[ωB97X-D3(BJ)] gas-phase reaction between WCl5 and SiHCl yielding the insertion product W(SiHCl2)Cl4: length of the reacting W–Cl bond in the first reactant = 2.30 Å, Mayer's bond order for the reacting tungsten-chlorine bond in the first-listed reactant = 1.10, Hirshfeld atomic charge on tungsten in reactant 1 = 0.51 e